DFT results

Ni9Be2Ge2As2 [Fmm2, no. 42] was studied in r2SCAN, where its magnetic moment equals 0.0 μB per atom.

LiB2N2 [Cm] was studied in r2SCAN+rVV10, where its magnetic moment equals 0.0 μB per atom.

Rb8Ce2GdTaS12 [C2, no. 5] was studied in r2SCAN+rVV10 (remark: the magnetic order is undecided), where its magnetic moment equals 0.3 μB per atom.

Within r2SCAN, Al13O20 [C2/m] (remark: the magnetic order is undecided) is found to have a magnetic moment of 0.0 μB per atom.

In8ZrRu(BO3)10 [P-1, no. 2] was studied in r2SCAN, where its magnetic moment equals 0.0 μB per atom.

Within r2SCAN, NiFe4Te4 (nickel iron telluride) [I4/m, no. 87] is found to have a magnetic moment of 0.0 μB per atom.

Within r2SCAN0, vaterite LuBO3 [C2/c] is found to have a magnetic moment of 0.0 μB per atom.

AlSbI4Br2 [P-1, no. 2] was studied in r2SCAN+rVV10, where its magnetic moment equals 0.0 μB per atom.

Within r2SCAN, PbHf6Ta2Sb4S24 [P-31m, no. 162] is found to have a magnetic moment of 0.0 μB per atom.

NaAgGeF6 [Pnn2, no. 34] was studied in HSE06, where its magnetic moment equals 0.0 μB per atom.

Within r2SCAN, Pd8InB (palladium indium boride) [R-3, no. 148] is found to have a magnetic moment of 0.0 μB per atom.

Ti5Re21Si3 [R3m] was studied in r2SCAN, where its magnetic moment equals 0.0 μB per atom.

Within r2SCAN, Ti4CuAu3 intermetallic [Amm2, no. 38] is found to have a magnetic moment of 0.0 μB per atom.

Li23Zr12N23 (lithium zirconium nitride) [P1, no. 1] was studied in r2SCAN, where its magnetic moment equals 0.0 μB per atom.

Within r2SCAN, ordered CdTe0.25Se0.75 [I-42m, no. 121] is found to have a magnetic moment of 0.0 μB per atom.

Ag31Pb2Cu16O4(PO4)15 [P1] was studied in r2SCAN, where its magnetic moment equals 0.0 μB per atom.